1. amorphous 74.4SiO2–11.1P2O5–14.4ZrO2 (mol%): r2SCAN with HSE06's shift (remark: a learned potential made the glass) computed Tauc gap 6.12 eV, optical constant n at 633 nm 1.547
2. amorphous 71TiO2–29Ta2O5 (mol%): r2SCAN+rVV10 (remark: a learned potential made the glass) density 5.894 g/cm^3, Young's modulus E 104 GPa, average cation coordination number 5.59, average bond length 1.949 Å, formation energy per atom (E_form) -3.16 eV per atom
3. amorphous 49.7SiO2–24.2B2O3–26.1ZnO (mol%): r2SCAN with HSE06's shift (remark: a learned potential made the glass) computed Tauc gap 5.30 eV, optical constant n at 633 nm 1.547
4. amorphous Hf67Ti25Ta8 oxide: r²SCAN (remark: a learned potential made the glass) static k value 19.4
5. amorphous 44.9In2O3–55.1SnO2 (mol%): r2SCAN+rVV10 (remark: a learned potential made the glass) density 6.795 g/cm^3, Young's modulus E 122 GPa, average cation coordination number 5.74, average bond length 2.124 Å, formation energy per atom (E_form) -1.78 eV per atom
6. amorphous Si92Ti8 oxide: HSE06 (remark: a learned potential made the glass) computed electronic band gap taking tail states into account 5.17 eV
7. amorphous 54TiO2–46ZrO2 (mol%): r2SCAN+rVV10 (remark: a learned potential made the glass) density 4.729 g/cm^3, Young's modulus E 132 GPa, average cation coordination number 6.18, average bond length 2.044 Å, formation energy per atom (E_form) -3.47 eV per atom
8. a-Si0.7Al0.3O0.831N0.68: r²SCAN (remark: a learned potential made the glass) static k value 7.21
9. amorphous Zn43Si30In19Al8 oxide: r2SCAN with HSE06's shift (remark: a learned potential made the glass) optical constant n at 633 nm 1.778
10. a-Si58H42 (1.776 g/cm3): r²SCAN (remark: a learned potential made the glass) static k value 9.29
11. amorphous 39.6In2O3–29.9SiO2–20.9SnO2–9.7Ga2O3 (mol%): r2SCAN with HSE06's shift (remark: a learned potential made the glass) optical constant n at 633 nm 1.947
12. a-As46Se34S20: r2SCAN+rVV10 (remark: a learned potential made the glass) density 4.035 g/cm^3, Young's modulus E 16.3 GPa, average CN 2.47, average bond length 2.389 Å, formation energy per atom (E_form) -0.0308 eV per atom